Calculated properties

AlAs (space group F-43m), Al vacancy at the Al core of the 30° Shockley partial, Burgers vector 1/6⟨112⟩, line along ⟨110⟩, glide plane (111), core structure: glide set, with its core atoms paired along the line, one defect per 16.1 Å of line
functional: r2SCAN
remark: this method missed its lab check in Si; the core shifts or is rebuilt, so it depends on the defects' spacing; includes the potential of a charged line, which depends on the cell
dislocation binding energy with the Fermi level at the middle of the band gap, positive if attractive, defect charge -2 in the bulk and +1 at the dislocation core: 2.66 eV
dislocation binding energy of the defect with charge +1, positive if attractive: 3.62 eV
dislocation binding energy of the defect with charge -1, positive if attractive: 2.32 eV

solid Ti(C13H21)(C7H7) (C13H21 has SMILES CC(C)(C)c1cc[c-](C(C)(C)C)c1, C7H7 has SMILES C1=CC=C[CH-]C=C1), hypothetical molecular crystal built by substitution into the Zr analogue's structure, P21/c, 4 f.u. per primitive cell
functional: rev-vdW-DF2
average length of the Ti–C bonds: 2.268 angstrom
smallest intermolecular C–H separation: 2.52 angstrom
shortest H···H contact between neighboring molecules: 2.10 angstrom
shortest C···C contact between neighboring molecules: 3.43 angstrom

a single Pt adatom at an A step (with a square microfacet) of Ti(0001)
functional: transition-state theory on RPBE with PBEsol's prefactor
remark: the same calculation in r2SCAN+rVV10 missed its lab check on barriers
hop frequency per pathway for crossing the descending step at 25 °C: 3.3e-08 s⁻¹
hop frequency per pathway for crossing the descending step at 100 °C: 0.00030 s⁻¹
hop frequency per pathway for crossing the descending step at 250 °C: 10 s⁻¹
hop frequency per pathway for crossing the descending step at 400 °C: 3200 s⁻¹

IrO2 (space group P42/mnm), Au migration by the vacancy mechanism, on Ir's site, paired with a vacancy of Ir
functional: RPBE on r2SCAN geometries
remark: not checked against measurements; a structure wasn't relaxed in its final electronic state; activation energies built on it missed their lab check
barrier to migration parallel to the (001) plane: 3.87 eV
Em (3D), upper bound: 4.14 eV
highest saddle-point energy for solute jumps, relative to the most stable solute–vacancy pair: 3.24 eV